Task: estimate the transition-state theory on optB88-vdW//r²SCAN+rVV10 result for the reaction RuO4 → RuO3* + O* at a full inhibitor layer of CF3COOH (bound by CF3COOH → C2O2F3* + ½ H2; 5.6 per nm²), less one molecule per cell, on bare TiN(100) (1.78 nm² cell, gas at 10 Pa) (remark: not checked against measurements; with estimated vibrations).
Answer: Arrhenius activation energy of the reaction from the adsorbed state (250 °C) 0.96 eV, log10 of the rate constant of the reaction from the adsorbed state in s⁻¹ (250 °C) 4.0, log10 of the reverse rate constant in s⁻¹ (250 °C) 9.9 and log10 of the forward rate per site in s⁻¹, ignoring the reverse reaction (250 °C) 3.8